Simulation summary

According to HSE06, an As_Al center in corundum (alumina) (charge +1, spin 1/2, about C3 symmetry, nucleus: Al with 6 O at 1.83 to 2.02 Å, 2.73 Å from the atom with the most spin) (remark: this charge is never the stable one) has a quadrupole coupling eQVzz/h of ²⁷Al of 4.71 MHz, a field-gradient asymmetry η of 0.00, a net spin on the atom (in its Voronoi cell) of -0.001 electrons and a net p spin on the atom (in its PAW sphere) of -0.001 electrons.

According to DD-PBE0 on HSE06 geometries, an Al_In center in cubic indium oxide (charge +1, spin 1/2, on the In site with 6 O at a mean 2.19 Å, about C2 symmetry, nucleus: Al with 6 O at 1.93 to 2.00 Å, part of the defect, 1.93 Å from the atom with the most spin) (remark: the sign means little, as η is near 1) has a quadrupole coupling eQVzz/h of ²⁷Al of 2.36 MHz.

At the HSE06 level, an Al_Ga-N_i pair in gallium nitride (charge +1, spin 1, about Cs symmetry, nucleus: Al with 4 N at 1.85 to 1.90 Å, part of the defect, 2.69 Å from the atom with the most spin) shows a quadrupole coupling eQVzz/h of ²⁷Al of 13.5 MHz, a field-gradient asymmetry η of 0.26, a net spin on the atom (in its Voronoi cell) of 0.037 electrons, a net s spin on the atom (in its PAW sphere) of 0.006 electrons, a net p spin on the atom (in its PAW sphere) of 0.014 electrons and a net d spin on the atom (in its PAW sphere) of 0.011 electrons.

According to DD-PBE0 on HSE06 geometries, O on N's site next to a vacancy of Al in wurtzite AlN [P63mc] (charge 0, spin 1, about Cs symmetry, nucleus: Al with 4 N at 1.88 to 1.89 Å, 1.88 Å from the atom with the most spin, mean of 2 alike) has a quadrupole coupling eQVzz/h of ²⁷Al of 3.13 MHz and a net spin on the atom (in its Voronoi cell) of 0.004 electrons.

According to r2SCAN on HSE06 geometries, an Al_Hf-V_O pair in baddeleyite-type hafnium oxide (charge +2, spin 1/2, on the O site with 3 Hf at a mean 2.08 Å, about C1 symmetry, nucleus: Al with 5 O at 1.85 to 1.91 Å, part of the defect, 1.86 Å from the atom with the most spin) has a quadrupole coupling eQVzz/h of ²⁷Al of 5.56 MHz and a net spin on the atom (in its Voronoi cell) of -0.010 electrons.